Computed values

When the (110) surface of zinc-blende CdSe [F-43m] (6.4 Å film) is calculated with PBE, the electron affinity is 3.92 eV. In experiments on CdSe (P63mc), the electron affinity is 4.95 eV (approximate value).